Computed values

formula	space group	case	functional	remark	result
LaAu2AgAl2	P-3m1	-	PET-OMAD-S (machine-learned potential)	-	shear modulus (Hill average) 35.08 GPa; Young's modulus (Hill average) 93.37 GPa; elastic constant C11 161.5 GPa; elastic constant C12 80.84 GPa; elastic constant C13 63.22 GPa; elastic constant C33 112.1 GPa
TiHf2C2N	P3m1	point defect V_C (q = 0) (next to 3 Hf and 3 Ti), 24 atoms per supercell, pure elements as reference	PET-MAD-S 1.6 (machine-learned potential)	-	defect formation energy 1.93 eV
TiNiCu2	-	(001) thin film, t_film ≈ 10 Å, surface ∥ parent {001}_tet, Al replacing the outermost Cu	SOGGA	-	computed band gap 0.00 eV
Sr6Sb3O2	-	(101) thin film, roughly 15 angstroms thick, using the ordered phase's crystallographic axes, outermost oxygen atoms replaced by nitrogen	PBEsol	-	mean distance to the nearest neighbour 2.691 Å; height between the outermost atoms 14.03 Å; distance from a replaced site to the nearest atom of the rest of the film 2.336 Å
Ti3AlC2	P6_3/mmc	point defect Na_Ti (3-fold site), 1 of 24 replaced	r2SCAN	-	density of states within about 0.4 eV of the Fermi level 0.353 states/eV per atom
Ta2CoSi2	C2/m	point defect Ni_Co, 1 of 6 replaced	HSE06	-	substitution energy -0.62 eV
Cs2Cd2OSe2	C2/m	(010)-oriented surface, 8.7 Å thick film	SevenNet-0+D3(BJ) (machine-learned potential)	-	surface energy 0.39 J/m²
Ga6Te4SeS	-	point defect V_Te (q = 0) (site 4 of 4) in a sheet, 60-atom supercell	r2SCAN	doubtful	electron affinity 4.32 eV
Pd3Se	P1	point defect V_Pd (q = 0) (9-fold site), 32-atom supercell	r2SCAN	-	density of states within about 0.4 eV of the Fermi level 0.489 states/eV per atom
Sc8CN3S3	R-3m	-	LDA	-	density of states within about 0.4 eV of the Fermi level 0.376 states/eV per atom
Hf2ZrNi4Si4	C2/m	-	r2SCAN	-	density of states within about 0.4 eV of the Fermi level 0.345 states/eV per atom
Hf2TaTiO8	C222	-	HSE06	-	energy of formation -3.41 eV per atom
La5NS4	R-3m	-	HSE06	doubtful: it includes the strain energy of another functional's geometry	energy of formation -2.15 eV per atom
Cr2FeAl	F-43m	(110) surface, 4.0 Å film	PBEsol+SOC	doubtful	net moment 0.51 μB per atom
Cr2Rh5	C2/c	(001)-oriented surface, 6.7 Å thick film	PBEsol	-	net moment 0.27 μB per atom
CaNi8	I4/mmm	point defect N_i (q = 0), 27 atoms per supercell, pure elements as reference	r2SCAN	-	defect formation energy -0.10 eV
Zr6C3O2	C2/m	(110) surface, 9.4 Å film	BEEF-vdW	doubtful: it includes the strain energy of another functional's geometry	surface energy 2.49 J/m²
PbCd2Se3	C2/c	(010) surface, 18.5 Å film	HSE12	-	electron affinity 3.82 eV
HfV2H4	I4_1/a	-	optB88-vdW	-	density of states within about 0.4 eV of the Fermi level 0.506 states/eV per atom
Ca2CdI6	C2/m	-	rVV10	-	energy of formation -1.63 eV per atom
MgAl2O4	Cmcm	point defect Te_Al, 1 of 12 replaced	r2SCAN	-	substitution energy 10.54 eV
Cu2ZnSnO4	C2/m	point defect V_Zn (q = 0), 32-atom supercell	HSE06	-	computed widest gap near the Fermi level 0.957 eV; computed gap between filled and empty levels 0.000 eV; net spin moment of the cell 2 μB; largest spin moment on one atom 0.357 μB
SrYSe2F	P4/nmm	(101)-oriented surface, 7.8 Å thick film	HSE06	-	electron affinity 2.44 eV
full-Heusler Ba2AuSb	-	(110)-oriented surface, 8.6 Å thick film	HISS	-	computed smallest direct gap 0.877 eV
BaSrAg2Te2F2	P4mm	point defect S_F, 1 of 8 replaced	LDA	doubtful: it includes the strain energy of another functional's geometry	substitution energy 5.10 eV
NdP	Fm-3m	(001) surface, 8.7 Å film	BLYP+U	doubtful: the run may have ended in a false, metastable or unconverged electronic or spin state	largest spin moment on one atom 3.160 μB
Zr2Nb2CN	P4mm	point defect W_Nb (next to 4 C and 1 N), 1 of 8 replaced	HISS	-	density of states within about 0.4 eV of the Fermi level 0.368 states/eV per atom
FePt3Ni12	I4/mmm	point defect V_Ni (q = 0) (next to 8 Ni and 4 Pt), 32-atom supercell	PBEsol	-	density of states within about 0.4 eV of the Fermi level 1.320 states/eV per atom; spin polarisation near the Fermi level -51.12 %; net spin moment of the cell 23.28 μB; largest spin moment on one atom 2.947 μB
Sr5Mg4Zn	P4/mmm	(101) surface, 8.0 Å film	BEEF-vdW	doubtful	density of states within about 0.2 eV of the Fermi level 1.264 states/eV per atom
CaRuRhC2	I-4m2	point defect Mn_Ru, 1 of 5 replaced	r2SCAN	-	lattice constant a 3.712 Å; lattice constant c 10.08 Å; mean distance from the doped site to its 4 nearest neighbours 1.919 Å; change in volume per atom -1.075 %
Y3Cu3Sb4	I-43d	point defect S_Sb, 1 of 16 replaced	HSE06	-	computed widest gap near the Fermi level 0.636 eV; computed gap between filled and empty levels 0.000 eV
PtSnSe	Pca2_1	(100)-oriented surface, 12.5 Å thick film	PBEsol	-	mean distance to the nearest neighbour 2.531 Å; distance between the film's outermost nuclei 10.99 Å; shortest distance between two atoms 2.443 Å